{"formula": "4H-SiC", "sg": "P63mc", "case": "Os on Si's site, 4H polytype, charge -1, spin 1/2, on the hexagonal site of Si, about Cs symmetry, nucleus: Os with 4 C at 2.00 to 2.06 Å, part of the defect and with the most spin", "xc": "HSE", "remark": "transition-metal guests' couplings missed their lab check; much of the isotropic part may be the PAW potential's error; the PAW potential made test molecules' isotropic parts too large; the orbital term is left out, and may be large; the isotropic part lacks core polarization; in a test radical the isotropic part was over 25% off the all-electron value", "principal value of A(¹⁸⁹Os) with the smallest absolute value [MHz]": 92.2, "principal value of A(¹⁸⁹Os) of intermediate magnitude [MHz]": -141, "largest-magnitude principal value of the ¹⁸⁹Os hyperfine tensor [MHz]": -168}